Calculated properties

PBEsol gives hexagonal Pt₄PdSr (P6̄m2) a DOS within ~0.4 eV of EF of 0.681 states/eV per atom and an energy of mixing ΔE_mix (reference states: SrPt₅ and SrPd₅, both in space group P6/mmm) of -29.42 meV per atom.
PBEsol predicts that L12 AgPt3 (Pm-3m) has a formation energy per atom of 0.04 eV/atom.